First-principles data

1. monoclinic hafnia in #14, F_{O}-Ca_{Hf} complex, charge 0, spin 1/2, on the O site with 3 Hf at a mean 2.08 Å, about C1 symmetry, nucleus: Hf with 7 O at 2.04 to 2.24 Å, 3.19 Å from the atom with the most spin: PBEsol on HSE06 geometries (remark: this charge is never the stable one; the isotropic part lacks core polarization) isotropic ¹⁷⁷Hf hyperfine coupling a -6.13 MHz, axial ¹⁷⁷Hf hyperfine coupling b (A∥ = a + 2b) -0.22 MHz